AuIr5S8 (F-43m)
functional: r²SCAN
number of 5d electrons per gold atom in filled states: 9.5
band center ε_5d − EF of occupied Au states: -4.30 eV
number of 5d electrons per iridium atom in filled states: 7.6
band center ε_5d − EF of occupied Ir states: -3.19 eV
number of 3p electrons per sulfur atom in filled states: 4.4
band center ε_3p − EF of occupied S states: -5.03 eV

Hf3C2 (R-3m)
functional: r²SCAN
N(EF): 0.47 per eV per atom

NH4Ti(C2O4)2·2H2O (#181)
functional: r²SCAN+U+rVV10
average on-site plus induced spin moment μs per Ti: 1 Bohr magnetons

Ca2ZnBi2 (Cmc21)
functional: r²SCAN+rVV10
incompressibility: 36 GPa

Mg30CoSnO32 (#123)
functional: r²SCAN+U
volume per atom: 9.6 Å3/atom

BaMnO4 (#19)
functional: r²SCAN+U
Ba-site Vzz: 8.98 ×10²¹ V/m²
EFG asymmetry parameter η at the Ba site: 0.55
magnitude of the Ba quadrupole coupling constant: 51.3 MHz
highest ν_NQR(Ba): 26.9 MHz
Mn-site Vzz: 8.78 ×10²¹ V/m²
EFG asymmetry parameter η at the Mn site: 0.30

Nb2W (Fmmm)
functional: r²SCAN
number of 4d electrons per niobium atom in filled states: 4.3
band center ε_4d − EF of occupied Nb states: -1.78 eV
number of 5d electrons per tungsten atom in filled states: 4.9
band center ε_5d − EF of occupied W states: -2.21 eV

Co3Mn3Sn2O16 (Cm)
functional: r²SCAN+U
∂Eg/∂p: -1.7 meV/GPa
calculated dE_g/d ln V: 0.25 eV
calculated direct band gap deformation potential ∂Eg,dir/∂ln V: 0.35 eV
logarithmic volume derivative of the magnetic moment: 0.57
modulus of hydrostatic compression: 146 GPa